wurtzite gallium(III) nitride, pair made of H in an interstitial position and a Sc atom occupying a Ga lattice site (H_i–Sc_Ga), charge -1, atom: Sc with 1 H at 1.86 Å and 4 N at 2.08 to 2.14 Å, part of the defect | PBEsol ΔSCF on r2SCAN geometries (remark: such values missed their lab check, which had only other elements) | core-level Sc 2p binding-energy shift (relative to Sc on Ga's site at charge 0) -0.72 eV
Si(100)-2×1 slab with the dangling bond of every dimer atom saturated by one H, reaction Si-H* + SiH2(NMe2)2 → Si-SiH2(NMe2)* + HNMe2 (ligand exchange on a hydrogen-ended surface), 1.18 nm² cell | r2SCAN+rVV10 (remark: not checked against measurements; the by-product is still bonded) | reaction energy (from the separated reactants to the adsorbed products, before desorption) 0.40 eV